Compound	Space group	Method	Result
IrSbAs	P21/c	DFT-r2SCAN	volume 20.0 Å³/atom
dimolybdenum carbide (Mo2C)	P-3m1	DFT-r2SCAN	net moment 0.00 μB/atom
K2Fe2O(BO3)2	P321	DFT-r2SCAN	density 2.83 g/cm³; energy above competing phases 14 meV/atom; cohesive energy 5.48 eV/atom
Y2NBr2	P-3m1	r2SCAN+rVV10	energy of formation -2.00 eV/atom
ordered Rb0.5K0.5PdF3	Pmma	r2SCAN linear response	magnon bandwidth by linear response 368 meV; Curie-Weiss temperature by linear response -1004 K; magnon speed by linear response 139.3 km/s
Mn2AlTi3O8	R-3m	DFT-r2SCAN	energy of formation -2.83 eV/atom
CsLiHfO3	Cmcm	r2SCAN+rVV10	energy of formation -2.80 eV/atom
YCo4Ga	Cmmm	DFT-PBE	energy of formation -0.23 eV/atom